Calculated properties

Compound	System	Method	Remark	ΔE vs. polar Pca21 film [meV per formula unit]
polar o-HfO2 with 6.25% of the cations replaced by Ti	epitaxially strained to the (001) plane of the polar phase at -3% biaxial strain, in its own lowest-energy orientation, single Hf30Ti2O64 SQS	HSE06 on r²SCAN+rVV10 geometries	not checked against measurements	-74.1
Pbcn-phase HfO2 with Ce substituting 6.25% of the cations	epitaxially strained to the (111) plane of the polar phase at +3% biaxial strain, in its own lowest-energy orientation, single Hf30Ce2O64 SQS	r²SCAN	not checked against measurements	-6.8
O-deficient, Mg-doped monoclinic Hf0.5Zr0.5O2 (P21/c), 3.12% of cation sites holding Mg and 1.56% of O sites empty for charge neutrality	epitaxially strained to the (111) plane of the polar phase at +2% biaxial strain, in its own lowest-energy orientation, single Zr16Hf15MgO63 SQS	HSE06 on r²SCAN+rVV10 geometries	not checked against measurements	-8.7
antipolar Pbca phase of HfO2	epitaxially strained to the (001) plane of the polar phase at -3% biaxial strain, in its own lowest-energy orientation	r²SCAN+rVV10	not checked against measurements	-99.4
m-phase HfO2 (P21/c) with a silicon content of 6.25% of all cations	epitaxially strained to the (111) plane of the polar phase at -2% biaxial strain, in its own lowest-energy orientation, single Hf30Si2O64 SQS	r²SCAN+rVV10	not checked against measurements; the monoclinic phase is strongly distorted	-32.1
polar Pca2₁ phase of Hf0.5Zr0.5O2 with 6.25 cat.% La and compensating vacancies on 1.56% of O sites	epitaxially strained to the (111) plane of the polar phase at -3% biaxial strain, in its own lowest-energy orientation, single Hf15Zr15La2O63 SQS	GGA-PBEsol	not checked against measurements	-1.3
O-deficient, Al-doped monoclinic HfO2 (P21/c), 6.25% of cation sites holding Al and 1.56% of O sites empty for charge neutrality	epitaxially strained to the (001) plane of the polar phase at -2% biaxial strain, in its own lowest-energy orientation, single Hf30Al2O63 SQS	DFT-LDA	not checked against measurements	-35.3
O-deficient, Ca-doped monoclinic ZrO2 (P21/c), 3.12% of cation sites holding Ca and 1.56% of O sites empty for charge neutrality	epitaxially strained to the (111) plane of the polar phase at +1% biaxial strain, in its own lowest-energy orientation, single Zr31CaO63 SQS	r²SCAN+rVV10	not checked against measurements	24.8
Ge-doped antipolar orthorhombic Pbca Hf0.5Zr0.5O2 with 6.25% of the cation sites occupied by Ge	epitaxially strained to the (001) plane of the polar phase at -3% biaxial strain, in its own lowest-energy orientation, single Hf15Zr15Ge2O64 SQS	GGA-PBEsol	not checked against measurements	-51.3
polar Pca2₁ phase of ZrO2 with 3.12 cat.% Mg and compensating vacancies on 1.56% of O sites	epitaxially strained to the (001) plane of the polar phase at -3% biaxial strain, in its own lowest-energy orientation, single Zr31MgO63 SQS	DFT-LDA	not checked against measurements	-61.0
antipolar Pbca phase of Hf0.5Zr0.5O2 with Sc substituted on 6.25% of the cation sites and 1.56% of the O sites vacant for charge compensation	epitaxially strained to the (111) plane of the polar phase at +2% biaxial strain, in its own lowest-energy orientation, single Hf15Zr15Sc2O63 SQS	r²SCAN	not checked against measurements	-2.5
Ce-doped antipolar orthorhombic Pbca Hf0.5Zr0.5O2 with 6.25% of the cation sites occupied by Ce	epitaxially strained to the (111) plane of the polar phase at +3% biaxial strain, in its own lowest-energy orientation, single Hf15Zr15Ce2O64 SQS	HSE06 on r²SCAN+rVV10 geometries	not checked against measurements	8.3
antipolar Pbca phase of HfO2 with Ca substituted on 3.12% of the cation sites and 1.56% of the O sites vacant for charge compensation	epitaxially strained to the (001) plane of the polar phase at -2% biaxial strain, in its own lowest-energy orientation, single Hf31CaO63 SQS	r²SCAN+rVV10	not checked against measurements	-49.7
magnesium-doped tetragonal HfO2 (space group P42/nmc) with Mg on 3.12% of its cation sites and compensating vacancies on 1.56% of its O sites	epitaxially strained to the (111) plane of the polar phase at +2% biaxial strain, in its own lowest-energy orientation, single Hf31MgO63 SQS	DFT-LDA	the same calculation in r2SCAN+rVV10 missed its lab check; the tetragonal cell is distorted, and is tetragonal only on average	24.0
O-deficient, Ca-doped monoclinic Hf0.5Zr0.5O2 (P21/c), 3.12% of cation sites holding Ca and 1.56% of O sites empty for charge neutrality	epitaxially strained to the (001) plane of the polar phase at -3% biaxial strain, in its own lowest-energy orientation, single Zr16Hf15CaO63 SQS	DFT-LDA	not checked against measurements	-21.6
Si-doped t-Hf0.5Zr0.5O2 (P42/nmc, 6.25% Si on cation sites)	epitaxially strained to the (111) plane of the polar phase at -1% biaxial strain, in its own lowest-energy orientation, single Hf15Zr15Si2O64 SQS	r²SCAN	the same calculation in r2SCAN+rVV10 missed its lab check; the tetragonal cell is distorted, and is tetragonal only on average	-38.9